Simulation summary

crystal	symmetry	theory	remark	atomic volume [Å^3/atom]
Ir₇Fe	Fm-3m	optB86b-vdW	not the ground state	14.1